Calculated properties

| Compound | Symmetry | Theory | Result |
|---|---|---|---|
| SrLaRh₂In₄ | No. 38 | r2SCAN meta-GGA | ε_1 at 633 nm 1.6; Im(ε) at 633 nm 16 |
| Ca3Y3MgSe8 | R-3m | r2SCAN+rVV10 | unscreened Drude plasma energy 2.52 eV; smallest principal Drude plasma energy ħω_p 2.43 eV; lowest volume plasmon energy E_p 1.02 eV; interband absorption edge 3.17 eV; above-plasmon transparency window width 2.15 eV; α_s (opaque sample) 78 % |
| KIn2NpCl6 | R3 | r2SCAN+rVV10 | E_form -1.81 eV/atom |
| La₈NiGa₂ | No. 12 | r2SCAN meta-GGA | main component V_zz of the EFG tensor at Ni -1.63 ×10²¹ V/m²; η of the EFG at Ni 0.24; absolute value of the nuclear quadrupole coupling constant of nickel 6.39 MHz; highest NQR transition frequency for Ni 3.22 MHz; main component V_zz of the EFG tensor at Ga -3.15 ×10²¹ V/m²; η of the EFG at Ga 0.83 |
| Pd₃Ag₈ | No. 12 | r2SCAN meta-GGA | product of resistivity and electron mean free path along the least favourable axis 15.4 ×10⁻¹⁶ Ω m² |
| NpN₂ | No. 225 | r2SCAN meta-GGA | crystal density 12.3 g/cm³ |
| Pd₂Al | No. 62 | r2SCAN meta-GGA | unscreened Drude plasma energy 5.02 eV; smallest principal Drude plasma energy ħω_p 3.90 eV; lowest volume plasmon energy E_p 15.79 eV; localized surface plasmon resonance quality factor −ε_1/ε_2 at 633 nm 0.55; α_s (opaque sample) 35 %; T_vis of a 10 nm film 30 % |
| RhInSn₃ | No. 12 | r2SCAN meta-GGA | width of the photon-energy range with hyperbolic dispersion 0.00 eV; ⟨ε_2^inter⟩ (800–2500 nm) 45 |
| Sc₆RuSn₂ | No. 189 | r2SCAN meta-GGA | ε_1 at 633 nm 5.4; Im(ε) at 633 nm 14 |
| WCo₂Pt | No. 119 | r2SCAN meta-GGA | minimum Co–Pt interatomic distance 2.62 Å; minimum W–Co interatomic distance 2.62 Å |
| NiBiSb | No. 31 | r2SCAN meta-GGA | unscreened Drude plasma energy 5.17 eV; smallest principal Drude plasma energy ħω_p 4.61 eV; lowest volume plasmon energy E_p 16.47 eV; localized surface plasmon resonance quality factor −ε_1/ε_2 at 633 nm 0.19; α_s (opaque sample) 35 %; T_vis of a 10 nm film 14 % |
| ScZrNiRu | No. 47 | r2SCAN meta-GGA | Sc 3d PDOS per atom integrated over occupied states 1.8; occupied Sc 3d band centre relative to E_F -2.32 eV; Zr 4d PDOS per atom integrated over occupied states 3.0; occupied Zr 4d band centre relative to E_F -2.72 eV; Ni 3d PDOS per atom integrated over occupied states 8.8; occupied Ni 3d band centre relative to E_F -2.17 eV |
| Na₃MnNp₂N₆ | No. 12 | r2SCAN meta-GGA | modulus of the Mn atomic spin moment with SO coupling 3.32 Bohr magnetons; modulus of the Np atomic spin moment with SO coupling 0.98 Bohr magnetons |
| YZrSi₂ | No. 26 | r2SCAN meta-GGA | unscreened Drude plasma energy 3.13 eV; smallest principal Drude plasma energy ħω_p 2.34 eV; lowest volume plasmon energy E_p 16.45 eV; α_s (opaque sample) 49 %; T_vis of a 10 nm film 29 %; width of the photon-energy range with hyperbolic dispersion 0.00 eV |
| C₁₂H₁₄N₄O₈P₂ | No. 2 | r2SCAN+rVV10 | E_form -0.59 eV/atom |
| Ag₃BiSe₃ | No. 148 | r2SCAN+rVV10 | Pugh's ductility index (B/G) 2.18; v_l 2.83 km/s; transverse wave speed c_T 1.51 km/s; average sound velocity 1.68 km/s; Debye temperature 174 K; κ_L,min 0.39 W/m-K |
| PdAu2Sn6 | C2/m | r2SCAN meta-GGA | minimum Pd–Sn interatomic distance 2.72 Å; minimum Au–Sn interatomic distance 2.75 Å |
| SnSiSe4 | P-42c | r2SCAN+rVV10 | convex hull distance ΔE_hull 33 meV atom⁻¹; cohesive energy E_c 3.62 eV/atom; crystal density 4.62 g/cm³; E_form (SOC) -0.438 eV/atom |
| MnTiV₄O₁₂ | No. 5 | r2SCAN+U | volume per atom 13.8 Å³/atom |
| YSc2Ru2 | P4/mbm | r2SCAN meta-GGA | main component V_zz of the EFG tensor at Y 10.4 ×10²¹ V/m²; η of the EFG at Y 0.00; main component V_zz of the EFG tensor at Sc 1.09 ×10²¹ V/m²; η of the EFG at Sc 0.12; absolute value of the nuclear quadrupole coupling constant of scandium 5.77 MHz; highest NQR transition frequency for Sc 1.24 MHz |
| La₃Fe₂O₁₀ | No. 12 | r2SCAN+U | total magnetic moment per atom 0.47 μB per atom |
| BiSb₅ | No. 9 | r2SCAN+rVV10 | N(E_F) with SOC 0.03 per eV per atom |
| CaCu₆Al₅ | No. 70 | r2SCAN meta-GGA | width of the photon-energy range with hyperbolic dispersion 0.00 eV; ⟨ε_2^inter⟩ (800–2500 nm) 49 |
| ordered YTiGe₀.₅Si₀.₅ | No. 99 | r2SCAN meta-GGA | volume per atom 20.9 Å³/atom |
| Y₇Hf | No. 225 | r2SCAN meta-GGA | total magnetic moment per atom 0.00 μB per atom |
| Ca₂AgSn₃ | No. 8 | r2SCAN meta-GGA | 44 component of the elastic stiffness tensor in Voigt notation 15.5 GPa; 55 component of the elastic stiffness tensor in Voigt notation 18.4 GPa; 66 component of the elastic stiffness tensor in Voigt notation 12.8 GPa; 15 component of the elastic stiffness tensor in Voigt notation -0.6 GPa; 25 component of the elastic stiffness tensor in Voigt notation 15.7 GPa; 35 component of the elastic stiffness tensor in Voigt notation -1.3 GPa |
| KTlFe₂Br₈ | No. 2 | r2SCAN+U+rVV10 | effective hole mass 16° away from the [101̄] direction 2.7 m_e; hole effective mass m_h* at 18° from the b* axis 4.6 m_e; effective hole mass 17° away from the [111] direction 12 m_e |
| Zr6NiBi2 | P-62m | r2SCAN meta-GGA | lightness in the CIE L*a*b* color space 76; CIELAB a* 1; CIE b* 4; CIELAB chroma C* 5 |
| FeNi₂Pt₆ | No. 136 | r2SCAN meta-GGA | E_form -0.21 eV/atom |
| La₈AuSn₂ | No. 12 | r2SCAN meta-GGA | average Bader volume per La atom 30.7 Å3; average Bader volume per Au atom 37.5 Å3; average Bader volume per Sn atom 41.5 Å3 |
| MnTaNbO₆ | No. 18 | r2SCAN+U | effective valence band density of states (300 K) 7.5e+20 per cm³; energy offset ΔE to the next same-spin valence band 0.00 eV; energy offset to the valence-band maximum of the other spin channel 0.07 eV |
| ZnInMoO₄ | No. 74 | r2SCAN+U shifted to the HSE06 gap | refractive index in the long-wavelength limit 2.12; optical dielectric constant 4.50; n at 589 nm 2.21; long-wavelength refractive-index anisotropy 0.046; birefringence value (Δn) at λ = 589 nm 0.053; photon energy hν at the 1 per micron onset of direct absorption 2.79 eV |